rutile GeO2, (Al_Ge–Si_Ge) defect complex, charge 0, spin 1/2, about Cs symmetry, nucleus: O with 3 Ge at 1.89 to 1.90 Å, 2.7 Å from the atom with the most spin, mean of 2 alike | r2SCAN on HSE06 geometries (remark: in a test radical the isotropic part was over 25% off the all-electron value) | ¹⁷O Fermi contact term: -2.49 MHz | ¹⁷O anisotropic HFCC A_aniso (A∥ = A_iso + 2A_aniso): -4.80 MHz
ordered Hf0.5Zr0.5O2 in Pc, #7, (W_Hf–O_i) defect complex, polar orthorhombic phase, Hf and Zr in alternate (001) planes, charge +1, spin 1/2, about C1 symmetry, nucleus: O with 1 W at 2.04 Å, 2 Zr at 2.15 to 2.34 Å and 1 Hf at 2.49 Å, 2.57 Å from the atom with the most spin | hybrid DFT (HSE06) (remark: this charge is never the stable one) | ¹⁷O Fermi contact term: -3.22 MHz | ¹⁷O anisotropic HFCC A_aniso (A∥ = A_iso + 2A_aniso): -3.02 MHz | ¹⁷O nuclear quadrupole coupling e²Qq/h: -2.98 MHz | EFG asymmetry (V_xx − V_yy)/V_zz: 0.28 | Voronoi atomic spin population ρ: 0.013 electrons | N_s↑ − N_s↓ in the atom's PAW sphere: 0.001 electrons